First-principles data

compound, case, method, remark, segregation energy from a substitutional site in bulk Al3Sc (negative if bound) [eV]
molybdenum substituting for aluminum at the Σ3 (112)[11̄0] symmetric tilt grain boundary in L1_2 Al₃Sc, "solute swapped for an Al atom 0.4 Å from the plane of the boundary, one per 1.64 nm² of boundary area", DFT (r2SCAN), not checked against measurements; the solute relaxes over 1 Å off that site, -0.82